First-principles data

Na2Sn2Se3 (sodium tin selenide) in P21/c, (111) facet by r²SCAN+rVV10 => surface energy 0.36 J/m²
Ge1 Ni1 O4 Zn1 (110) in P4122 by r²SCAN+U => surface energy 1.31 J/m²
HoGa31O48 in P1, (1-11) surface by r2SCAN => surface energy 1.38 J/m²
Sr8Zr7VO24 (strontium zirconium vanadium oxide) in P-1, (001) facet by r2SCAN => surface energy 1.23 J/m²
AcGaN (actinium gallium nitride) in P4/nmm, (210) facet by r2SCAN (remark: perhaps lowered by a distortion) => surface energy 0.62 J/m²
KNbO3 in Amm2, (031) surface by r²SCAN+rVV10 => surface energy 1.18 J/m²
Mg4 Mn5 O18 Te3 (20-1) in C2/c by r²SCAN+U => surface energy 1.10 J/m²
Ba3In4Bi4 intermetallic in Immm, (015) facet by r²SCAN+rVV10 => surface energy 0.51 J/m²
Ag2 Ga2 S1 Te3 (20-1) in C2 by r²SCAN+rVV10 => surface energy 0.47 J/m²
Hf2OsRh intermetallic in Fm-3m, (331) facet by r2SCAN => surface energy 2.14 J/m²
B2 C2 Er1 (102) in P4/mbm by r2SCAN => surface energy 1.95 J/m²
SrCu9Si2 (strontium copper silicide) in I41/amd, (110) facet by r2SCAN => surface energy 1.32 J/m²
MgCu2-type SrAl2 (331) by r2SCAN => surface energy 0.77 J/m²
CsAg intermetallic in Pm-3m, (211) facet by r2SCAN (remark: perhaps lowered by a distortion) => surface energy 0.13 J/m²
GdZnIn intermetallic in P63/mmc, (10-12) facet by r2SCAN => surface energy 1.00 J/m²
ZrBi intermetallic in Cmcm, (130) facet by LDA => surface energy 1.19 J/m²